Simulation summary

free-standing HfO2 slab (parent phase: polar orthorhombic Pca21, orientation: (101), cation layers: 8), polar axis along c, 1 O per surface replaced by 2 F each, per 36 Å² cell by HSE06 on r2SCAN+rVV10 geometries (remark: this method missed its lab check; it may have no barrier to the lower form; only metastable; the k-mesh can miss a band edge) -> ionisation potential from the bulk valence band maximum at the positively polarised face 8.20 eV, ionization energy from the bulk VBM at the negative polar surface 10.67 eV
slab model of the monoclinic ZrO2 (010) surface (P21/c, free-standing, 6 cation layers), clean film held at -3% biaxial lattice strain by one-shot HSE06 on r2SCAN+rVV10 orbitals and geometries (remark: not checked against measurements; the k-mesh can miss a band edge) -> VBM depth below the mean vacuum level of the two faces 9.07 eV, electron affinity χ (two-surface average) 3.90 eV, theoretical VBM–CBM gap (counting any surface states) 5.2 eV
free-standing Hf0.5Zr0.5O2 slab (parent phase: polar orthorhombic Pca21, orientation: (101), cation layers: 8), polar axis c, Hf and Zr in alternate planes, at -3% biaxial strain, bare, faces named by its polarization as cut by HSE06 on r2SCAN+rVV10 geometries (remark: not checked against measurements; the film left that phase as it relaxed, and what it became depends on the search; the k-mesh can miss a band edge) -> surface ionization energy at the positive end of the polarization 6.83 eV, E_vac − E_VBM at the negative polar surface 7.04 eV, χ (P⁺ surface) 2.26 eV, depth of the conduction band minimum below the vacuum level of the negative polar face 2.46 eV, theoretical VBM–CBM gap (counting any surface states) 4.6 eV